clean β-Si<sub>3</sub>N<sub>4</sub>(0001) slab, surface N atom (bonded to 2 Si, and to C of the adsorbate; 0.3 Å below the adsorbate-free surface's top heavy atom) beside reacted dicobalt hexacarbonyl tert-butylacetylene (split into C12H9Co2O6 (on N and Si) and H (on N)), surface coverage 0.67 nm⁻² by HSE06 ΔSCF on r2SCAN+rVV10 geometries (remark: its lab check passed, but had no case like this; the surface is metastable, as it has a lower form; other products may be lower) → N 1s BE (vs. E<sub>vac</sub> of the adsorbate-free surface, one-point calibration to experiment) 403.54 eV, N 1s CLS relative to the substrate component 0.89 eV